DFT results

AlN(10-10) with one NH2 on each surface Al atom and one H on each surface N atom, adsorbed product of the step N-H* + ZnEt2 → N-ZnEt* + C2H6, at a coverage of 1.08/nm²
functional: r2SCAN on r2SCAN+rVV10 geometries
remark: the product may have lower forms
ΔE_vac (adsorbate-covered minus adsorbate-free surface): 0.13 eV